gaseous PdO(OH) (name: hydroxooxopalladium) was studied in ωB97M-V//ωB97X-D3(BJ) (remark: not checked against measurements), where its electron affinity (vertical) equals 2.61 eV, its adiabatic electron affinity (EA_a) equals 2.70 eV and its E(neutral) − E(anion) at the anion's equilibrium geometry equals 2.78 eV.
gaseous TiCl(NH2) (name: amidochlorotitanium) was studied in CCSD(T)//ωB97X-D3(BJ) (remark: not checked against measurements; spin-contaminated), where its electron affinity (vertical) equals 0.84 eV, its adiabatic electron affinity (EA_a) equals 0.93 eV and its E(neutral) − E(anion) at the anion's equilibrium geometry equals 0.96 eV.
gaseous SiClBr2I (name: dibromochloroiodosilane) was studied in ωB97M-V//ωB97X-D3(BJ) (remark: not checked against measurements), where its electron affinity (vertical) equals 0.12 eV, its adiabatic electron affinity (EA_a) equals 1.39 eV and its E(neutral) − E(anion) at the anion's equilibrium geometry equals 2.82 eV.
gaseous Ni(C2H4)(CO) (name: carbonyl(ethylene)nickel) was studied in CCSD(T)//ωB97X-D3(BJ) (remark: not checked against measurements), where its electron affinity (vertical) equals 0.22 eV.
gaseous RhOI2 (name: diiodooxorhodium) was studied in PBE0-D3(BJ)//ωB97X-D3(BJ) (remark: not checked against measurements; probably a little low, as the bonds to iodine come out too short), where its electron affinity (vertical) equals 2.87 eV and its E(neutral) − E(anion) at the anion's equilibrium geometry equals 3.87 eV.
gaseous ScCl2 (name: scandium dichloride) was studied in r2SCAN-D4//ωB97X-D3(BJ) (remark: not checked against measurements; not a one-electron transition, so may not be a spectrum's first strong band), where its electron affinity (vertical) equals 1.42 eV.
gaseous PtH (name: platinum monohydride) was studied in ωB97M-V//ωB97X-D3(BJ) (remark: not checked against measurements; unsure, as CCSD(T) disagrees; includes a large, rough spin-orbit shift), where its electron affinity (vertical) equals 1.09 eV, its adiabatic electron affinity (EA_a) equals 1.09 eV and its E(neutral) − E(anion) at the anion's equilibrium geometry equals 1.09 eV.
gaseous CoBr(CO)2 (name: bromodicarbonylcobalt) was studied in ωB97M-V//ωB97X-D3(BJ) (remark: not checked against measurements; spin-contaminated), where its electron affinity (vertical) equals 1.26 eV and its E(neutral) − E(anion) at the anion's equilibrium geometry equals 1.95 eV.